Computed values

Q: What does r2SCAN+rVV10 give for a neutral vacancy on the Ru sublattice (site 1 of 2) in Nb₅Ru₃ intermetallic (space group P4/mmm) (32-site supercell, μ_Ru at the Ru-rich limit) (remark: doubtful: it includes the strain energy of another functional's geometry)?
A: The formation energy is 2.62 eV.

Task: estimate the DFT-PBEsol result for scandium sesquiselenide (010) (space group P2₁/m) (thickness t = 9.5 Å).
Answer: surface energy 0.78 J/m²

Q: What does DFT-r2SCAN give for Ta at the Ca position (site 2 of 2) in two-layer pseudowollastonite (monocalcium silicate) (1/6 substitution) (remark: doubtful: two programs disagree under PBEsol)?
A: The largest spin moment on one atom is 1.433 μB.

Q: What does DFT-r2SCAN give for tetrapalladium sulfide (space group P4̄2₁c)?
A: The bulk modulus is 157 GPa.

Q: What does GAM give for ZnLaAsN (112̄0) (space group P6₃mc) (thickness t = 10.0 Å)?
A: The work function is 4.00 eV.

Q: What does DFT-HSE06 give for Se at the Ag position in silver sesquioxide (space group Fdd2) (Se doping level: 25%)?
A: The calculated gap between filled and empty levels is 0.000 eV.

Task: estimate the DFT-HSE06 result for the (101) surface of La2Y4Sn3O2 (space group I4/mmm) (13.7 Å film).
Answer: work function 2.64 eV

Task: estimate the r2SCAN+SOC result for P at the Sn position in GeSi₅C₅Sn (space group Pm) (1/4 substitution).
Answer: density of states within about 0.4 eV of the Fermi level 0.094 states/eV per atom

Q: What does rev-vdW-DF2 give for tetraberyllium boride (100) (space group P4/nmm) (thickness t = 6.7 Å) (remark: doubtful: it includes the strain energy of another functional's geometry)?
A: The surface energy is 2.25 J/m².

Task: estimate the DFT-PBEsol result for FeCoPt₂ intermetallic (space group Pmmm) (remark: without LO-TO splitting).
Answer: highest zone-center phonon 238 cm⁻¹

Q: What does PET-MAD-S 1.6 (machine-learned potential) give for a neutral vacancy on the Ga sublattice (next to 1 As and 3 P) in Ga₅NP₂As₂ (space group Imm2) (30-atom simulation cell, with respect to the elemental phases)?
A: The formation energy is 3.08 eV.

Task: estimate the DFT-PBEsol result for a (100) slab of KLiS (potassium lithium sulfide) (space group P4/nmm) (thickness t = 12.8 Å).
Answer: surface energy 0.47 J/m²

Q: What does DFT-HSE06 give for a neutral La vacancy in LaPt3Al2 (space group P6/mmm) (36-atom cell, from the pure elements) (remark: doubtful: it includes the strain energy of another functional's geometry)?
A: The formation energy is 2.99 eV.

Q: What does DFT-HSE06 give for Na₂HOBr (010) (space group P2₁/m) (thickness t = 7.4 Å)?
A: The surface energy is 0.27 J/m².

Q: What does LAK give for Zr₅Ge₃ (zirconium germanide) (space group P6₃/mcm)?
A: The density of states within about 0.4 eV of the Fermi level is 0.458 states/eV per atom.

Q: What does vdW-DF2 give for a (101̄0) slab of La₃Rh₂PtSn₃ intermetallic (space group P6̄2m) (thickness t = 19.4 Å) (remark: doubtful: it includes the strain energy of another functional's geometry)?
A: The surface energy is 0.81 J/m².